Simulation summary

Formula; Space group; Case; Theory; Remark; Result
BaCuSn; C2/m; (010) face, d_slab = 8.7 Å; HSE06; -; DOS near EF (about ±0.2 eV) 0.313 states/eV per atom
In8Te4Se3S; Pm; point defect V(Te)^{0} (site 1 of 4), relative to the pure elements, supercell of 32 atoms; r²SCAN+D4; doubtful: it includes the strain energy of another functional's geometry; defect formation energy 2.10 eV
WAlO4; P21/c; (010) surface, 6.8 Å film; PBEsol; -; calculated VBM–CBM gap 0.00 eV
MoRuGe; P-6m2; -; r²SCAN; -; formation energy from the elements -0.13 eV atom⁻¹
SnGeSeTe; R3m; (11-20) face, d_slab = 4.2 Å; r²SCAN; -; E_vac − E_VBM 4.94 eV
SrCl4; P-1; -; MACE-MPA-0 (machine-learned potential); -; formation energy from the elements -1.61 eV atom⁻¹
GaAlPAs; Pmm2; Hg substituting for Al, 1 in 8; PET-MAD-S 1.6 (machine-learned potential); -; ΔE_sub 1.98 eV
LaCuNiGe2; P4/nmm; -; r²SCAN; -; "a-axis length 4.217 Å; lattice constant c 9.851 Å; ρ 7.703 g cm⁻³; nearest-neighbor distance averaged over all atoms 2.584 Å; min. internuclear distance 2.405 Å"